First-principles data

- F-43m ZnTe containing 5.6×10²⁰ cm⁻³ of N_Te defects (3.12% of Te sites), periodic array of neutral dopants, at the undoped r2SCAN+rVV10 lattice, no spin-orbit coupling: r2SCAN (remark: not checked against measurements) band velocity at the Fermi surface normalized to the undoped band's (corrected for the dopant array's band folding) 0.95, spectral weight of the band crossing EF after unfolding 90 %, N-derived fraction of the band at the Fermi level EF 1.0 %, wavefunction weight of the undoped band on the replaced atom at kF 2.6 %
- gaseous Cu(acac)(thf), name: (acetylacetonato)(tetrahydrofuran)copper: ωB97M-V//ωB97X-D3(BJ) (remark: the ion is at best metastable) copper 4s content of the orbital containing the added electron in the fragmented negative ion 78 %, contribution from outside the free atoms' occupied shells to the added electron's orbital in the fragmented anion 14 %, root-mean-square radius of the orbital occupied by the excess electron in the dissociated anion 2.3 Å
- the aqueous oxidation of the Si-Si bond of Si(SiH3)2F-SiH3 (a cluster model of silicon) by ClO⁻, 3 further explicit waters, etchant at 1 mol/L, multistep oxidation: ωB97M-V/C-PCM//B3LYP-D4 (remark: this method missed its lab check; no saddle was found, so a constrained structure stands in for it) Gibbs energy of activation Δ‡G for TS1 measured from the isolated reactants (formation of the Si-O bond, 25 °C) 30.6 kJ/mol
- α-aluminum(III) oxide, C-Ga pair (C_{Al}–Ga_{Al}), charge +2, spin 1/2, about C1 symmetry, nucleus: O with 4 Al at 1.88 to 2.04 Å, 2.43 Å from the atom with the most spin: HSE06 ¹⁷O HFC principal value Aii (lowest in magnitude) 3.60 MHz, ¹⁷O A-tensor eigenvalue of intermediate magnitude 3.74 MHz, ¹⁷O A-tensor eigenvalue of largest magnitude -82.5 MHz, core contribution to the ¹⁷O Fermi contact term 23.9 MHz
- reaction Zr(CH3C(CH2)CH3)Cp2Cl* → ZrCp2Cl* + CH3C(CH2)CH3* on Al-terminated D023-ZrAl3(110): r2SCAN+rVV10//rev-vdW-DF2 (remark: this method puts whole depositions too far uphill) ΔE_rxn (species adsorbed separately) -0.53 eV
- first saddle point along the reaction coordinate for Sn–O cleavage by HF2⁻ in water (SnO2 modeled as a SnF3-OSn(OH)3 cluster), 3 further explicit waters, etchant at 1 mol/L, a path on which the metal first binds the new group; at this point: Sn-F forms and H transfer: ωB97M-V/SMD//B3LYP-D4 WBI(Sn–O_leaving) 0.54, partial charge on the central Sn from IAO population analysis 2.10 e, IAO partial charge of the leaving oxygen atom -0.85 e, Wiberg bond order of the Sn–F bond being formed 0.05
- clean TiN(100) surface, F atom (bonded to C; one of 2 alike) of intact adsorbed CF3, coverage 0.86 per nm²: r2SCAN ΔSCF on r2SCAN+rVV10 geometries (remark: its lab check passed, but had no case like this; the hole is probably overscreened in this small cell) F 1s binding energy (referenced to the Fermi level, calibrated to one measured line) 687.51 eV
- otherwise H-covered Ge(001)-2×1, reaction SnH3* + H* → SnH2* + H2(g) (elimination from an adsorbed fragment; the group's H leaves with the other site's H) at the two atoms of one dimer (Ge-SnH3 and Ge-H), 2.56 nm² cell: transition-state theory on HSE06-D3(BJ)//r2SCAN+rVV10 with a ωB97M-V cluster correction (remark: not checked against measurements) lg(k/s⁻¹) at 300 °C -2.1, lg(k/s⁻¹) at 400 °C 0.2, lg(k/s⁻¹) at 500 °C 2.0